## rutile-type ruthenium dioxide
r2SCAN meta-GGA results
density of states N(E) averaged over approximately E<sub>F</sub> ± 0.4 eV: 0.608 states/eV per atom
isotropic shear modulus μ (Hill approximation): 104.0 GPa
Young's modulus (Voigt–Reuss–Hill average): 278.1 GPa
c<sub>11</sub>: 322.5 GPa
c<sub>12</sub>: 270.7 GPa
c<sub>13</sub>: 208.7 GPa

## hexagonal nickel carbide (Ni<sub>3</sub>C) (space group P6<sub>3</sub>22, No. 182)
r2SCAN-L results
density of states N(E) averaged over approximately E<sub>F</sub> ± 0.4 eV: 0.681 states/eV per atom

## D022 niobium trialuminide
HSE06 hybrid DFT results
density of states N(E) averaged over approximately E<sub>F</sub> ± 0.4 eV: 0.121 states/eV per atom

## TaNbCo4 (space group F-43m), 1 + 1 superlattice
TM results
density of states N(E) averaged over approximately E<sub>F</sub> ± 0.4 eV: 1.451 states/eV per atom

## WC-type zirconium monotelluride
DFT-LDA results
density of states N(E) averaged over approximately E<sub>F</sub> ± 0.4 eV: 0.306 states/eV per atom

## rhombohedral Lu<sub>2</sub>SbAs (space group R-3m, No. 166)
DFT (PBEsol) results
density of states N(E) averaged over approximately E<sub>F</sub> ± 0.4 eV: 0.177 states/eV per atom

## FeCoNi2 (space group Pmm2)
SCAN results
density of states N(E) averaged over approximately E<sub>F</sub> ± 0.4 eV: 0.584 states/eV per atom
near-E<sub>F</sub> spin polarization: -52.66 %
maximum atom-resolved spin moment: 3.037 μB

## monoclinic intermetallic AuAl (space group P2<sub>1</sub>/m, No. 11)
DFT (PBEsol) results
density of states N(E) averaged over approximately E<sub>F</sub> ± 0.4 eV: 0.227 states/eV per atom

## LaCuZn2Si (space group Imm2)
rev-vdW-DF2 results
density of states N(E) averaged over approximately E<sub>F</sub> ± 0.4 eV: 0.398 states/eV per atom

## orthorhombic intermetallic Y<sub>4</sub>AlGaSn<sub>4</sub> (space group Pmmm, No. 47), m/n superlattice, m = 1, n = 1
HISS results
density of states N(E) averaged over approximately E<sub>F</sub> ± 0.4 eV: 0.361 states/eV per atom

## NbMoB4 (space group P6/mmm), 1 + 1 superlattice
rVV10 results
density of states N(E) averaged over approximately E<sub>F</sub> ± 0.4 eV: 0.406 states/eV per atom

## BaPdRuSi2 (space group I-4m2)
rMS-RPBEl results
density of states N(E) averaged over approximately E<sub>F</sub> ± 0.4 eV: 0.331 states/eV per atom

## hexagonal Hf<sub>2</sub>Zr<sub>2</sub>C<sub>2</sub>SeS (space group P-6m2, No. 187), m/n superlattice, m = 3, n = 3
HSE06 hybrid DFT results
density of states N(E) averaged over approximately E<sub>F</sub> ± 0.4 eV: 0.176 states/eV per atom

## Ru2BC (space group P-6m2), 3 + 3 superlattice
DFT (PBEsol) results
density of states N(E) averaged over approximately E<sub>F</sub> ± 0.4 eV: 0.368 states/eV per atom

## FeCoRuGe (space group F-43m), 1 + 1 superlattice
TM results
density of states N(E) averaged over approximately E<sub>F</sub> ± 0.4 eV: 0.612 states/eV per atom
near-E<sub>F</sub> spin polarization: -27.81 %
maximum atom-resolved spin moment: 2.950 μB

## trigonal intermetallic VMo<sub>2</sub> (space group P-3m1, No. 164)
WC results
density of states N(E) averaged over approximately E<sub>F</sub> ± 0.4 eV: 0.628 states/eV per atom